DFT results

[PBEsol] Bi₃Sn₃Th₂ [R-3m, No. 166], superlattice period 2 + 2: density of states within about 0.4 eV of the Fermi level = 0.591 states/eV per atom
[r2SCAN] NbZrN₂ [P-6m2, No. 187]: density of states within about 0.4 eV of the Fermi level = 0.381 states/eV per atom
[PBEsol] NbHfCN [R3m, No. 160], superlattice period 4 + 4: density of states within about 0.4 eV of the Fermi level = 0.321 states/eV per atom
[r2SCAN+rVV10] CuNiCo [P3m1, No. 156]: density of states within about 0.4 eV of the Fermi level = 0.888 states/eV per atom, spin polarisation near the Fermi level = -67.68 %, largest spin moment on one atom = 1.888 μB
[PBE] Bi₄Sn₄AuPd [P222₁, No. 17], superlattice period 2 + 2: density of states within about 0.4 eV of the Fermi level = 0.475 states/eV per atom
[PW91] Sn₂Mn₃V₃ [P-6m2, No. 187]: density of states within about 0.4 eV of the Fermi level = 0.884 states/eV per atom, spin polarisation near the Fermi level = 8.20 %, largest spin moment on one atom = 1.506 μB
[optB88-vdW] Fe2MnNiB4 [Pm], 1 + 1 superlattice: density of states within about 0.4 eV of the Fermi level = 0.575 states/eV per atom, spin polarisation near the Fermi level = -37.90 %, largest spin moment on one atom = 1.478 μB
[r2SCAN] NbTaCN [P3m1, No. 156]: density of states within about 0.4 eV of the Fermi level = 0.479 states/eV per atom
[PBEsol] AgLi2Sb [Fm-3m] (remark: doubtful: the cell's symmetry or starting geometry may have kept it from a lower structure): density of states within about 0.4 eV of the Fermi level = 0.243 states/eV per atom
[PBEsol] TaYSiGe [Pmc2₁, No. 26], superlattice period 1 + 1: density of states within about 0.4 eV of the Fermi level = 0.333 states/eV per atom
[PBE] Zn4SSeTe2 [P4mm]: density of states within about 0.4 eV of the Fermi level = 0.205 states/eV per atom
[PBEsol] Mo2NiAg [Pmm2]: density of states within about 0.4 eV of the Fermi level = 0.846 states/eV per atom